DFT results

crystal & system & method & remark & O–O bond length [Å] & height above the topmost non-hydrogen atom of the adsorbate-free surface [Å] \\
\hline
α-cristobalite SiO$_{2}$(101) with 4.9 Q³ silanols/nm² & O atom (in C12H21O5Ti; bonded to 2 O) of the adsorbed product of the step O-Ti(C5Me5)(OMe)2* + O3 → O-Ti(OMe)2(C5Me5O3)* (earlier: Ti(C5Me5)(OMe)3 binds at O-H and loses OMe as MeOH), adsorbate coverage of 0.61 per nm² & r²SCAN+rVV10 & the product may have lower forms & 1.43 & 4.5 \\